Computed values

formula  space group  case  functional  formation energy [eV per atom]
AlMg2LiO4  I4/mmm, #139  -  DFT-r2SCAN  -2.93
Mn4Li5O10  P1, #1  -  r²SCAN+U  -2.11
ThLiSi  I4/mmm, #139  -  DFT-r2SCAN  -0.46
Cr3IrO8  Cmmm  -  DFT-r2SCAN  -1.89
Mg3PoSe2  Cc  -  r²SCAN+rVV10  -1.19
Mo2(OH)Cl5  Pm  -  HSE06+D3  -1.14
TiCdTeO6  P6_322, #182  -  DFT-r2SCAN  -1.89
Pt3Rb3Sb2  R-3m, #166  -  r²SCAN+rVV10  -0.38
Ac4Te5S  P2_1/m, #11  -  r²SCAN+rVV10  -2.00
Gd3O3N  Cmcm, #63  -  DFT-r2SCAN  -3.07
BiCdO3  R3  no spin  r²SCAN+D4  -1.20
NdMg4Te5  P-6m2  -  r²SCAN+rVV10  -1.12
YCu2ScTe4  Cmm2  -  DFT-PBEsol  -0.76
LaLu2Pt2  P21/m  -  DFT-PBEsol  -0.97
ZrYO2N  P6_3cm, #185  -  DFT-r2SCAN  -3.16
Cu5LuS4  P2/m, #10  -  DFT-r2SCAN  -0.72